Computed values

Task: estimate the rev-vdW-DF2 result for the band of the symmetric Hf-O stretch of OH bonded to two Hf (2 modes per cell) at the reacting site after the step O-H* + HfCl4 → O-HfCl3* + HCl on a-HfO2 (6.7 OH/nm²) (1.2 nm² surface cell) (remark: such values missed their lab check in r2SCAN+rVV10; one small patch, and a learned potential made the glass; the product may have lower forms; less sure, as it couples to atoms that were held).
Answer: harmonic band position averaged over modes with intensities as weights 445 cm⁻¹

Task: estimate the rev-vdW-DF2 result for the band of the Si-O stretch of O bonded to Hf and Si (mixed with the Hf-O stretch of O bonded to Hf and Si; one mode per cell) at the reacting site before the step O-HfCl3* + MeNH2 → O-HfCl2(NHMe)* + HCl (earlier: HfCl4 binds at O-H and loses Cl as HCl) on hydroxylated (101) face of α-cristobalite SiO2 with 4.9 OH nm⁻² present as single silanols (1.6 nm² surface cell) (remark: such values missed their lab check in r2SCAN+rVV10).
Answer: harmonic vibrational wavenumber ν̃ 999 cm⁻¹

Task: estimate the rev-vdW-DF2 result for the band of the bend of OH bonded to Ga and In (the 2nd highest in wavenumber of 3 such; one mode per cell) at the reacting site before the step O-H* + O-AlMe2* → (O)2AlMe* + CH4 (earlier: AlMe3 monomer binds at O-H and loses Me as CH4) on a-InGaZnO4 (6.9 OH/nm²) (1.2 nm² surface cell) (remark: such values missed their lab check in r2SCAN+rVV10; one small patch, and a learned potential made the glass).
Answer: harmonic vibrational wavenumber ν̃ 802 cm⁻¹

Task: estimate the rev-vdW-DF2 result for the band of the S-H stretch of hydrogen-bonded SH2 bonded to Zn (the higher in wavenumber of 2 such; one mode per cell) at the reacting site before the step S-H* + MoO2Cl2 → S-MoO2Cl* + HCl on ZB ZnS(110) at a coverage of 1 H2S per top-layer Zn (2/3 as H2S*, 1/3 as SH* + H*) (1.2 nm² surface cell).
Answer: harmonic vibrational wavenumber ν̃ 2150 cm⁻¹

Task: estimate the r²SCAN+rVV10 result for the band of the Si-H stretch of SiH bonded to three Si (one mode per cell) at the reacting site after the step BH3(g) → BH2* + H* (at neighbouring atoms of two dimers in one row (bare Si and bare Si)) on (2×1) Si(001) with H termination everywhere else (2.4 nm² surface cell) (remark: the product may have lower forms).
Answer: harmonic vibrational wavenumber ν̃ 2187 cm⁻¹, anharmonic wavenumber estimated from a Morse potential 2107 cm⁻¹ and harmonic wavenumber ν̃ of the deuterated analogue (D instead of H) 1573 cm⁻¹

Q: What does PBEsol at r²SCAN's lattice give for a Si antisite on the C site adjacent to Si-site Mg in 4H-silicon carbide (4H polytype, charge +3, Cs symmetry, local vibrational mode: the 2nd highest of 4, mostly of atoms other than the defect's Si, in a phonon gap) (remark: its lab check passed, but had no case like this)?
A: The ω_harm is 667 cm⁻¹.

Q: What does GGA-PBEsol give for the band of the skeletal bend at CH bonded to two C (mixed with the C-C stretch of CH bonded to two C; skeletal bend at C bonded to two C and Si; the 2nd highest in wavenumber of 4 such; one mode per cell) at the reacting site after the step O-H* + SiPh(OMe)3 → O-SiPh(OMe)2* + MeOH on hydroxylated α-Al2O3(0001) with a bridging OH density of 15.3 nm⁻² (1.4 nm² surface cell) (remark: such values missed their lab check in r2SCAN+rVV10; the product may have lower forms)?
A: The harmonic vibrational wavenumber ν̃ is 990 cm⁻¹.

Task: estimate the RPBE at r²SCAN's lattice result for La-site Ge adjacent to La-site Al in A-type lanthanum(III) oxide (charge -3, at a 4-fold site of O, C1 symmetry, local vibrational mode: the highest of 4, mainly a stretch of O-Al) (remark: its lab check passed, but had no case like this).
Answer: ω_harm 712 cm⁻¹

Task: estimate the r²SCAN+rVV10 result for the band of the antisymmetric N-H stretch of NH2 bonded to two Mo (one mode per cell) at the reacting site before the step NH2* → NH* + H* (earlier: NH2 is adsorbed alone) on bare molybdenum (110) substrate (1.1 nm² surface cell) (remark: such values missed their lab check in r2SCAN+rVV10).
Answer: harmonic vibrational wavenumber ν̃ 3491 cm⁻¹, anharmonic wavenumber estimated from a Morse potential 3323 cm⁻¹ and harmonic wavenumber ν̃ of the deuterated analogue (D instead of H) 2572 cm⁻¹

Q: What does rev-vdW-DF2 give for the band of the twist of NH2 bonded to Hf and Si (mixed with the rock of NH2 bonded to Hf and Si; the lower in wavenumber of 2 such; one mode per cell) at the reacting site before the step N-HfCl2(NH2)* + NH3 → N-HfCl(NH2)2* + HCl (earlier: HfCl4 binds at N-H and loses Cl as HCl, then NH3 replaces the grafted group's Cl with NH2, releasing HCl) on (0001) surface of β-Si3N4 bearing 6.0 NH2 and 6.0 NH per square nanometer (1.5 nm² surface cell) (remark: such values missed their lab check in r2SCAN+rVV10)?
A: The harmonic vibrational wavenumber ν̃ is 926 cm⁻¹.

Task: estimate the r²SCAN result for the N self-interstitial adjacent to Ga-site Al in hexagonal gallium(III) nitride (charge 0, C1 symmetry, local vibrational mode: the 6th highest of 6, in a phonon gap) (remark: its lab check passed, but had no case like this).
Answer: ω_harm 380 cm⁻¹, localised-mode wavenumber in the harmonic approximation for ¹⁵N rather than ¹⁴N on the defect's N site 378 cm⁻¹ and harmonic frequency with ¹⁵N substituted for ¹⁴N at an N site 1.37 Å from the defect N atom 379 cm⁻¹

Task: estimate the RPBE at r²SCAN's lattice result for As-site Se adjacent to As-site N in zincblende gallium(III) arsenide in F-43m (charge +1, Cs symmetry, local vibrational mode: the 3rd highest of 3).
Answer: vibrational wavenumber in the harmonic approximation using a cell with 64 sites and a single k point 433 cm⁻¹

Task: estimate the r²SCAN result for H at an interstitial site adjacent to In-site Si in zincblende indium(III) phosphide (charge 0, C3v symmetry, local vibrational mode: the 5th highest of 7, mostly of atoms other than the defect's H and Si, 2-fold degenerate, in a phonon gap) (remark: its lab check passed, but had no case like this).
Answer: ω_harm 286 cm⁻¹

Task: estimate the HSE06 at r²SCAN's lattice result for H at an interstitial site adjacent to a vacancy on the Zr sublattice in zircon (ZrSiO4) (charge -3, C1 symmetry, local vibrational mode: the only one, mainly a stretch of O-H).
Answer: ω_harm 3642 cm⁻¹

Q: What does r²SCAN give for Ge-site Si in hexagonal germanium oxide (charge 0, C2 symmetry, local vibrational mode: the 5th highest of 10, in a phonon gap) (remark: its lab check passed, but had no case like this)?
A: The ω_harm is 673 cm⁻¹ and the harmonic LVM frequency ω with ³⁰Si instead of ²⁸Si as the defect Si atom is 665 cm⁻¹.

Task: estimate the HSE06 at r²SCAN's lattice result for O-site C adjacent to Zr-site Al in baddeleyite (zirconium oxide) (charge +1, at a 3-fold site of O, C1 symmetry, local vibrational mode: the only one, an asymmetric O-C-Al stretch) (remark: its lab check passed, but had no case like this).
Answer: ω_harm 1016 cm⁻¹

Task: estimate the HSE06 at r²SCAN's lattice result for Mg on Ga's site next to N on P's site in zinc-blende GaP in F-43m (charge -1, C3v symmetry, local vibrational mode: the 3rd highest of 3, in a phonon gap) (remark: its lab check passed, but had no case like this).
Answer: vibrational wavenumber in the harmonic approximation using a cell with 64 sites and a single k point 275 cm⁻¹

Q: What does GGA-PBEsol give for the band of the antisymmetric N-C stretch of CH3 bonded to N (3 modes per cell) at the reacting site after the step O-H* + Hf(NMe2)4 → O-Hf(NMe2)3* + HNMe2 on 2×1-reconstructed (100) face of germanium with each row consisting of identically oriented OH–Ge–Ge–H dimers (1.3 nm² surface cell) (remark: another conformer than in r2SCAN+rVV10; the product may have lower forms)?
A: The harmonic band position averaged over modes with intensities as weights is 1172 cm⁻¹.

Task: estimate the rev-vdW-DF2 result for the band of the antisymmetric C-H stretch of CH3 bonded to Al and Ru (one mode per cell) at the reacting site after the step AlMe3 → AlMe2* + Me* on Ru(0001), with a quarter layer of O in hcp hollows (2×2) (1.0 nm² cell) (remark: such values missed their lab check in r2SCAN+rVV10; the product may have lower forms).
Answer: harmonic vibrational wavenumber ν̃ 2983 cm⁻¹

Task: estimate the r²SCAN+rVV10 result for a gain peak (mostly the antisymmetric C-H stretch of CH3 bonded to N) in the infrared difference spectrum (after less before, reacting groups only, field normal to the surface, 20 cm-1 line width) of the step Hf(NMe2)4 → Hf(NMe2)3* + NMe2* on bare iridium (111) substrate (1.0 nm² surface cell) (remark: such values missed their lab check in r2SCAN+rVV10; the product may have lower forms).
Answer: harmonic vibrational wavenumber ν̃ 3019 cm⁻¹

Task: estimate the HSE06 at r²SCAN's lattice result for O-site S adjacent to Zn-site Ag in wurtzite zinc(II) oxide in P63mc (charge 0, nearly C3v symmetry, local vibrational mode: the highest of 3, mainly a stretch of Ag-S, in a phonon gap) (remark: its lab check passed, but had no case like this).
Answer: ω_harm 361 cm⁻¹

Task: estimate the HSE06 at r²SCAN's lattice result for a vacancy of N next to interstitial H in BN in F-43m (charge 0, C3v symmetry, local vibrational mode: the only one, mainly a stretch of B-H).
Answer: ω_harm 3230 cm⁻¹

Q: What does rev-vdW-DF2 give for the band of the C-C stretch of CH bonded to two C and Co (the lower in wavenumber of 2 such; one mode per cell) at the reacting site after the step CoCp(CO)2 → Co(C5H5)(CO)* + CO* on bare rhodium (111) substrate (1.0 nm² surface cell) (remark: such values missed their lab check in r2SCAN+rVV10; the product may have lower forms)?
A: The harmonic vibrational wavenumber ν̃ is 1108 cm⁻¹.

Q: What does r²SCAN give for Cd-site In adjacent to Te-site Cl in zincblende cadmium telluride (charge 0, C3v symmetry, local vibrational mode: the only one, 2-fold degenerate) (remark: may lie within the host's longitudinal optical band)?
A: The ω_harm is 161 cm⁻¹, the vibrational wavenumber in the harmonic approximation using a cell with 64 sites and a single k point is 161 cm⁻¹ and the harmonic wavenumber with ³⁷Cl in place of ³⁵Cl at the defect's Cl is 160 cm⁻¹.